Simulation summary

YLiCs2I6 (space group Fm-3m), +1% axial strain in the [110] direction
functional: MS-PBEl
remark: doubtful
hole effective mass (harmonic mean over directions): 1.108 m0

GaB7N8 (space group Imm2)
functional: r2SCAN+D3(BJ)
hole effective mass (harmonic mean over directions): 0.785 m0

Sc4InN5 (space group I4/m), -1.5% biaxial strain parallel to (001)
functional: r2SCAN
hole effective mass (harmonic mean over directions): 0.464 m0
strain energy: 7.559 meV/atom
half-trace of the in-plane stress tensor (compression negative): -6.822 GPa

C8H6Te2 (space group P21/c), at 1 GPa
functional: rVV10
remark: doubtful
hole effective mass (harmonic mean over directions): 0.840 m0